Calculated properties

Crystal	Case	Method	Remark	Result
gaseous tin dichloride (SnCl2)	Cl atom (bonded to Sn; one of 2 alike), isolated molecule	r2SCAN on r2SCAN+rVV10 geometries	-	Bader atomic charge q(Cl) in the electronic ground state -0.59 e; final-state partial charge on Cl from Bader analysis, including the charge of the core hole 0.10 e
amorphous HfO2 with 6.7 OH per nm²	Cl atom (bonded to Hf of the surface) of reacted Si(nPr)Cl3 (split into C3H7Cl2Si (on O) and Cl (on Hf)), coverage 0.84 per nm²	r2SCAN on r2SCAN+rVV10 geometries	one small patch, and a learned potential made the glass; other products may be lower	Bader atomic charge q(Cl) in the electronic ground state -0.72 e; final-state partial charge on Cl from Bader analysis, including the charge of the core hole 0.04 e; increase in the adsorbate's Bader electron population with the core hole (an overestimate of the charge transfer) 0.19
Ru(0001), with a quarter layer of O in hcp hollows (2×2)	Cl atom (in C2H6ClSi; bonded to Si, and to Ru of the surface) of reacted SiMe2Cl2 (split into C2H6ClSi (on O and Ru) and Cl (on Ru)), coverage 0.99 per nm²	r2SCAN on r2SCAN+rVV10 geometries	other products may be lower	Bader atomic charge q(Cl) in the electronic ground state -0.71 e; final-state partial charge on Cl from Bader analysis, including the charge of the core hole -0.08 e; increase in the adsorbate's Bader electron population with the core hole (an overestimate of the charge transfer) 0.39
β-Si3N4 (0001) with surface densities of 6.0 nm⁻² for NH2 and 6.0 nm⁻² for NH	Cl atom (in ClHSi; bonded to Si; accepting 2 H bonds from N) of the adsorbed product of the step N-H* + N-SiHCl2* → (N)2SiHCl* + HCl (earlier: SiHCl3 binds at N-H and loses Cl as HCl), coverage 0.67 per nm²	r2SCAN on r2SCAN+rVV10 geometries	the product may have lower forms	Bader atomic charge q(Cl) in the electronic ground state -0.79 e; final-state partial charge on Cl from Bader analysis, including the charge of the core hole 0.00 e; increase in the adsorbate's Bader electron population with the core hole (an overestimate of the charge transfer) 0.22